GaAs (001) (clean, c(4x4) beta reconstruction), neutral Si atom on As's site, surface supercell of 1.28 nm² | r2SCAN+rVV10 (remark: this method missed its lab check) | E_seg, L8 → L1 (negative if favorable) -0.85 eV | segregation energy from the eighth atomic layer to the second atomic layer (a fourfold site next to two anions) (negative if favourable) -0.72 eV | segregation energy from the eighth atomic layer to the second atomic layer (a threefold site next to one anion) (negative if favourable) -0.31 eV | layer-8-to-layer-4 segregation energy, negative if favored -0.03 eV | segregation energy from the eighth atomic layer to the sixth atomic layer (negative if favourable) 0.03 eV